Within DFT (PBEsol), the Nb-Ni compound NbNi$_{7}$ (Fm-3m, #225) (remark: without LO-TO splitting) is found to have a highest zone-center phonon of 286 cm-1.

Si$_{2}$CGe (Cmm2, #35) (+2% uniaxial strain parallel to [001]) was studied in AM05, where its calculated band gap equals 0.00 eV.